Calculated properties

* alpha-cristobalite SiO₂ (101) surface carrying 4.9 × 10¹⁴ single silanols/cm², band of the Ru-C stretch of C bonded to O and Ru (one mode per cell) at the reacting site after the step O-Ru(C5H5)(CO)2* + H2O → O-Ru(OH)(CO)2* + CpH (earlier: RuCpEt(CO)2 binds at O-H and loses Et as C2H6), 1.6 nm² cell: r²SCAN+rVV10 (remark: such values missed their lab check in r2SCAN+rVV10; the product may have lower forms) harmonic frequency 578 cm⁻¹, harmonic band position after H → D exchange 574 cm⁻¹